crystal & symmetry & system & method & remark & surface energy [J/m²] \\
\hline
Sc$_2$Zr$_2$N$_3$ (001) & C2/m & slab thickness = 16.3 Å & hybrid DFT (HSE06) & doubtful: it includes the strain energy of another functional's geometry & 2.1 \\
WMoCrC$_3$ (11-20) & P3m1 & slab thickness = 4.3 Å & DFT (r2SCAN) & - & 3.6 \\
MgCd$_2$Hg$_2$S$_5$ (100) & I-4m2 & slab thickness = 6.2 Å & r2SCAN+D4 & - & 0.5 \\
InGaP$_2$ (010) & Cm & slab thickness = 6.0 Å & DFT (PBEsol) & - & 0.8 \\
WGeAs (010) & C2/m & slab thickness = 8.1 Å & PET-MAD-S 1.6 (machine-learned potential) & - & 1.8 \\
TiNi$_5$ (010) & Cmmm & slab thickness = 5.3 Å & DFT (PBEsol) & - & 2.4 \\
Sc6Ru5Sn & Immm & (001) surface, 6.8 Å film & DFT (r2SCAN) & - & 2.2 \\
TaSn$_2$ (11-20) & P6$_2$22 & slab thickness = 8.9 Å & DFT (r2SCAN) & - & 1.1 \\
La$_8$Ag$_2$Al (010) & C2/m & slab thickness = 7.7 Å & HISS & doubtful: it includes the strain energy of another functional's geometry & 0.8 \\
Ti$_5$WRu$_6$ (001) & Immm & slab thickness = 6.5 Å & GAM & doubtful: it includes the strain energy of another functional's geometry & 2.8 \\
In5P4Sb & Cm & (010) surface, 4.2 Å film & DFT (r2SCAN) & - & 0.5 \\
Li$_2$RbSbBr$_6$ & R$\bar{3}$ & (10$\bar{1}$0) surface, t$_{film}$ = 7.9 Å & HISS+SOC & doubtful: it includes the strain energy of another functional's geometry & 0.1 \\